With r2SCAN, we obtain for LaAg2Ga2 [I4/mmm] (remark: without LO-TO splitting) a highest phonon wavenumber at q = 0 (without LO–TO splitting) of 219 1/cm. Calculations on KLi2SbS4 [I-42m] (+1.5% shear strain between [110] and [001]) with PBEsol (remark: without LO-TO splitting) yield a highest phonon wavenumber at q = 0 (without LO–TO splitting) of 373 1/cm.